Within DFT-HSE06, Rb2TeI4Br2 (C2/m) is found to have a computed least direct gap of 2.36 eV, a computed band gap with spin-orbit coupling of 1.89 eV and a computed least direct gap with spin-orbit coupling of 2.10 eV.

Within DFT-HSE06, monoclinic Ag₂TeS (Cm, no. 8) is found to have a computed least direct gap of 1.34 eV, a computed band gap with spin-orbit coupling of 0.45 eV and a computed least direct gap with spin-orbit coupling of 1.29 eV.

Within r2SCAN+rVV10, monoclinic potassium uranium selenide (K₅USe₅) (C2/m, no. 12) is found to have a computed least direct gap of 1.28 eV and a computed band gap with spin-orbit coupling of 1.04 eV.

LaAu3(CN)6·3H2O (P63/mcm) was studied in r2SCAN+rVV10, where its computed least direct gap equals 1.84 eV and its computed band gap with spin-orbit coupling equals 1.53 eV.